Calculations on the reaction O-[C3H9Si]* + SiH2I2 → O-SiH2I* + [C3H9Si]I at a full inhibitor layer of (dimethylamino)trimethylsilane (bound by SiMe3(NMe2) + H* → SiC3H9* + C2H7N; 2.8 per nm²), less one molecule per cell, on non-crystalline SiO$_{2}$ with 4.1 surface OH groups per square nanometer (1.45 nm² slab cell, gas phase at 10 Pa) with transition-state theory on HSE06-D3(BJ)//r2SCAN+rVV10 (remark: not checked against measurements; one patch of a glass that a learned potential made; the slab has a lower form; with estimated vibrations) yield a log10 of the net rate per site in s⁻¹, ignoring competing reactions (250 °C) of -18.2, a log10 of the net rate per site in s⁻¹, ignoring competing reactions (400 °C) of -14.4 and a log10 of the net rate per site in s⁻¹, ignoring competing reactions (550 °C) of -11.9.
Calculations on the reaction [C6H6N]* + MoCl5 → Cl* + [C6H6N]MoCl4* at a full inhibitor layer of aniline (bound by aniline → C6H6N* + ½ H2; 3.7 per nm²) on clean Cu(110) surface (cell footprint 1.08 nm²) with r2SCAN+rVV10 (remark: an unconfirmed saddle) yield a Bader charge of the reacting Cu atom at the transition state of 0.33 e, a Bader charge of the reacting N atom at the transition state of -1.23 e, a Bader charge of the reacting Mo atom at the transition state of 1.75 e and a Bader charge of the reacting Cl atom at the transition state of -0.62 e.
Calculations on the reaction SiC4H10* + SiC4H9* + H* → Si2C4H11* + C4H9* at a full inhibitor layer of butylsilane (bound by SiH3(nBu) → SiC4H10* + H2; 6.3 per nm²) on clean Ru(0001) surface (cell footprint 1.57 nm²) with r2SCAN+rVV10 (remark: this method missed its lab check on layers' densities and losses) yield an activation barrier of 2.56 eV.
With transition-state theory on rev-vdW-DF2//r2SCAN+rVV10, we obtain for MoCl5 adsorbed on a full inhibitor layer of 1,2-ethanedithiol (bound by ethanedithiol → C2H5S2* + ½ H2; 3.4 per nm²), less one molecule per cell, on clean W(110) surface (cell footprint 1.48 nm²) (remark: not checked against measurements; the inhibitors move aside, over an unknown barrier; with estimated vibrations) a Arrhenius activation energy of molecular desorption (400 °C) of 5.14 eV, a log10 of the rate constant of molecular desorption in s⁻¹ (250 °C) of -30.8, a log10 of the rate constant of molecular desorption in s⁻¹ (400 °C) of -19.8 and a log10 of the rate constant of molecular desorption in s⁻¹ (550 °C) of -12.8.
Calculations on the reaction ZrCp(NMe2)3 → C11H22N3Zr* + H* (by C-H scission, with the H going to the surface's N; ZrCp(NMe2)3 = (cyclopentadienyl)tris(dimethylamido)zirconium) on clean (100) surface of TiN (cell footprint 1.16 nm²) with RPBE//r2SCAN+rVV10 (remark: not checked against measurements) yield a reaction energy (from the separated reactants to the adsorbed products, with the surface annealed) of 2.41 eV.
With optB88-vdW//r2SCAN+rVV10, we obtain for the reaction C4H9S* + H2 → BuSH + H* at a full inhibitor layer of butanethiol (bound by BuSH + OH* → C4H9S* + H2O; 5.7 per nm²) on wurtzite-structure (B4) CoO(0001) with 5.7 bridging OH per nm², standing in for the native oxide of cobalt (cell footprint 1.40 nm²) (remark: r2SCAN+rVV10 missed its lab check on layers' densities and losses; a higher saddle may lie on the way; an unconfirmed saddle; the reference surface relaxed to a lower form; the surface rearranged as it relaxed; this method nearly closes the oxide's gap) a transition-state energy (relative to the separated reactants) of 1.04 eV.
Calculations on the reaction [C6H5N]H* + Hf(NMe2)4 → [C6H5N]Hf(NMe2)3* + HNMe2 (Hf(NMe2)4 = tetrakis(dimethylamido)hafnium) at a full inhibitor layer of aniline (bound by aniline → C6H6N* + H*; 1.7 per nm²) on bare a-HfO$_{2}$ (cell footprint 1.19 nm²) with r2SCAN+rVV10 (remark: one patch of a glass that a learned potential made) yield a Bader charge of the reacting H atom at the transition state of 0.46 e and a Bader charge of the reacting Hf atom at the transition state of 2.46 e.
Calculations on the reaction HfCp2Cl2 → Hf(C5H5)Cl2* + C5H5* (with further changes of bonds; HfCp2Cl2 = dichlorobis(cyclopentadienyl)hafnium) on disordered RuO$_{2}$ on Ru(0001) with an OH density of 3.8 nm⁻² (ruthenium native-oxide model) (cell footprint 1.57 nm²) with optB88-vdW//r2SCAN+rVV10 (remark: not checked against measurements; its electronic state is in doubt; one patch of a glass that a learned potential made; other bonds change too) yield a reaction energy (from the separated reactants to the adsorbed products) of -1.77 eV.
With rev-vdW-DF2//r2SCAN+rVV10, we obtain for the reaction Mo(CO)3(cht·H)* + H2 → MoH(CO)3(cht·H)* + H* (with that H on an atom that held the fragment) on amorphous TiO2 with 4.1 OH·nm⁻² following the surface reaction O-H* + Mo(cht)(CO)3 → O-Mo(CO)3(cht·H)* (A = 1.46 nm² per cell) (remark: not checked against measurements; one patch of a glass that a learned potential made) a reaction energy (from the separated reactants to the adsorbed products) of 0.23 eV.
With transition-state theory on rev-vdW-DF2//r2SCAN+rVV10, we obtain for MoO2Cl2 adsorbed on a full inhibitor layer of hexanethiol (bound by HexSH → C6H13S* + ½ H2; 5.9 per nm²) on clean Mo(110) surface (cell footprint 1.54 nm²) (remark: not checked against measurements; it binds more strongly between the inhibitors; with estimated vibrations) a log10 of the rate constant of molecular desorption in s⁻¹ (250 °C) of 12.3.
With transition-state theory on r2SCAN+rVV10, we obtain for the reaction [C6H6N]H* + Ru(EtCp)2 → [C6H6N]Ru(EtCp)* + EtCpH (Ru(EtCp)2 = bis(ethylcyclopentadienyl)ruthenium) at a full inhibitor layer of aniline (bound by aniline → aniline*; 0.9 per nm²) on amorphous Al$_{2}$O$_{3}$ with a surface F density of 7.2 nm⁻² (1.11 nm² slab cell, gas phase at 10 Pa) (remark: not checked against measurements; an unconfirmed saddle; one patch of a glass that a learned potential made; the separated products may be too high; the slab has a lower form; with estimated vibrations) a log10 of the net rate per site in s⁻¹, ignoring competing reactions (150 °C) of -16.0, a log10 of the net rate per site in s⁻¹, ignoring competing reactions (250 °C) of -12.6 and a log10 of the net rate per site in s⁻¹, ignoring competing reactions (350 °C) of -10.6.